DFT results

Crystal & Space group & Case & Theory & Remark & Result \\
\hline
InAlN$_2$ & P3m1 & [0001] axis strained by +2%, remaining dimensions unchanged & DFT (PBE) & - & ⟨d$_{NN}$⟩ 1.982 angstrom; distance from indium to the closest atom in its first coordination shell 2.129 angstrom; longest In bond length in the first coordination shell 2.234 angstrom \\
Pb$_3$Ti$_2$SnO$_9$ & P4mm & ε$_{biax}$ = +1.5% in the (001) plane, all other strains zero & DFT (PBEsol) & - & ⟨d$_{NN}$⟩ 2.061 angstrom; distance from tin to the closest atom in its first coordination shell 1.993 angstrom; longest Sn bond length in the first coordination shell 2.051 angstrom \\
BiInTe$_3$ & - & two-dimensional (2D) nanosheet & DFT (PBEsol) & - & ⟨d$_{NN}$⟩ 2.854 angstrom; height difference Δz between the highest and lowest atoms 4.390 angstrom; lattice parameter a 4.260 angstrom; b lattice parameter 23.87 angstrom; avg. 1NN shell distance (In site) 2.884 angstrom \\
B2 lithium auride & - & applied [001]–[110] shear of +2.4% & DFT (PBEsol) & - & ⟨d$_{NN}$⟩ 2.617 angstrom; distance from gold to the closest atom in its first coordination shell 2.617 angstrom; longest Au bond length in the first coordination shell 2.677 angstrom \\
MoSSe & - & two-dimensional (2D) nanosheet, biaxially strained in plane by +1% & DFT (PBE) & - & ⟨d$_{NN}$⟩ 2.465 angstrom; height difference Δz between the highest and lowest atoms 3.210 angstrom; distance from sulfur to the closest atom in its first coordination shell 2.427 angstrom; longest S bond length in the first coordination shell 2.427 angstrom \\
Cd$_2$Zn$_6$S$_6$TeSe & Pm & ε$_{biax}$ = +3% in the (100) plane, all other strains zero & DFT (PBEsol) & - & ⟨d$_{NN}$⟩ 2.416 angstrom; distance from tellurium to the closest atom in its first coordination shell 2.589 angstrom; longest Te bond length in the first coordination shell 2.645 angstrom \\
In2GaSc2Sb5 & Imm2 & on the lattice of In2GaAl2Sb5 & DFT (PBE) & - & ⟨d$_{NN}$⟩ 2.731 angstrom; average distance from the Sc site to its 4 nearest neighbors 2.796 angstrom \\
KNbS$_3$ & R3m & [0001] axis strained by +1.5%, remaining dimensions unchanged & DFT (PBE) & - & ⟨d$_{NN}$⟩ 2.513 angstrom; distance from sulfur to the closest atom in its first coordination shell 2.276 angstrom; longest S bond length in the first coordination shell 2.276 angstrom \\
YSc$_2$InN$_4$ & I$\bar{4}$m2 & lattice parameters set to YSc$_2$GaN$_4$ values & DFT (PBEsol) & - & ⟨d$_{NN}$⟩ 2.191 angstrom; average distance from the In site to its 6 nearest neighbors 2.306 angstrom \\
cubic hafnium oxide & - & - & DFT (PBEsol) & doubtful & ⟨d$_{NN}$⟩ 2.185 angstrom \\
In$_2$Al$_3$As$_5$ & R3m & ε$_{biax}$ = +3% in the (0001) plane, all other strains zero & DFT-LDA & - & ⟨d$_{NN}$⟩ 2.515 angstrom; distance from aluminum to the closest atom in its first coordination shell 2.453 angstrom; longest Al bond length in the first coordination shell 2.547 angstrom \\
CoNiCuAl & P4mm & lattice parameters set to IrNiCuAl values & DFT (PBEsol) & - & ⟨d$_{NN}$⟩ 2.486 angstrom; average distance from the Co site to its 14 nearest neighbors 2.667 angstrom \\
WMoN$_2$ & P$\bar{6}$m2 & ε$_{biax}$ = +2% in the (0001) plane, all other strains zero & DFT (PBE) & - & ⟨d$_{NN}$⟩ 2.206 angstrom; distance from tungsten to the closest atom in its first coordination shell 2.187 angstrom; longest W bond length in the first coordination shell 2.187 angstrom \\
Ge$_2$SSe$_3$ & C2 & [001] axis strained by +1.6%, remaining dimensions unchanged & DFT (PBE) & - & ⟨d$_{NN}$⟩ 2.334 angstrom; distance from germanium to the closest atom in its first coordination shell 2.269 angstrom; longest Ge bond length in the first coordination shell 2.405 angstrom \\
selenium & Pmma & ε$_{biax}$ = +3% in the (001) plane, all other strains zero & r2SCAN+D3(BJ) & - & ⟨d$_{NN}$⟩ 2.620 angstrom; distance from selenium to the closest atom in its first coordination shell 2.620 angstrom; longest Se bond length in the first coordination shell 2.781 angstrom \\
Cd₂AsBr & - & sheet, +1.6% uniaxial strain in its plane, at right angles to a shortest lattice vector & DFT (PBE) & - & ⟨d$_{NN}$⟩ 2.660 angstrom; height difference Δz between the highest and lowest atoms 3.914 angstrom; longest Br bond length in the first coordination shell 2.936 angstrom \\
chromium vanadate & I4$_1$md & applied [100]–[001] shear of +0.75% & DFT (PBE) & - & ⟨d$_{NN}$⟩ 1.852 angstrom; distance from vanadium to the closest atom in its first coordination shell 1.784 angstrom; longest V bond length in the first coordination shell 2.155 angstrom \\
Co$_2$AlSi$_2$ & P$\bar{3}$m1 & applied [11$\bar{2}$0]–[0001] shear of +2.25% & DFT (PBE) & - & ⟨d$_{NN}$⟩ 2.290 angstrom; distance from aluminum to the closest atom in its first coordination shell 2.387 angstrom; longest Al bond length in the first coordination shell 2.393 angstrom \\
BiSb & P2/m & +3% shear strain between [001] and [010] & DFT (PBEsol) & - & ⟨d$_{NN}$⟩ 2.969 angstrom; distance from antimony to the closest atom in its first coordination shell 2.913 angstrom; longest Sb bond length in the first coordination shell 3.505 angstrom \\
Ba2ZrSnO6 & P4/mmm & on the lattice of Pb2ZrSnO6 & DFT (r2SCAN) & - & ⟨d$_{NN}$⟩ 2.231 angstrom; average distance from the Ba site to its 4 nearest neighbors 2.910 angstrom \\
GaAlN2 & P3m1 & +2% uniaxial strain along [11-20], other dimensions held & DFT (PBEsol) & - & ⟨d$_{NN}$⟩ 1.918 angstrom; distance from gallium to the closest atom in its first coordination shell 1.943 angstrom; longest Ga bond length in the first coordination shell 1.969 angstrom \\
TiCo2Ni & P4/mmm & +1.6% biaxial strain in the (100) plane, other dimensions held & DFT (PBEsol) & - & ⟨d$_{NN}$⟩ 2.526 angstrom; distance from cobalt to the closest atom in its first coordination shell 2.526 angstrom; longest Co bond length in the first coordination shell 2.546 angstrom \\
Pt4GeSi & P-6m2 & on the lattice of Co4GeSi & DFT (PBEsol) & - & ⟨d$_{NN}$⟩ 2.308 angstrom; avg. 1NN shell distance (Pt site) 2.504 angstrom \\
CrVTe$_4$ & P2/m & applied [010]–[001] shear of +5.4% & rev-vdW-DF2 & - & ⟨d$_{NN}$⟩ 2.676 angstrom; distance from vanadium to the closest atom in its first coordination shell 2.689 angstrom; longest V bond length in the first coordination shell 2.725 angstrom \\